| compound | space group | functional | average distance d_avg from Na to the 4 nearest atoms [angstrom] |
|---|---|---|---|
| Cs2NaLiSiO4 | P1 | GGA-PBE | 2.284 |
| monoclinic NaBO2 (sodium metaborate) | No. 14 | GGA-PBEsol | 2.313 |
| monoclinic Na2TaNbO6 | No. 5 | GGA-PBE | 2.361 |
| triclinic Na6Li2HfO6 | No. 1 | GGA-PBEsol | 2.335 |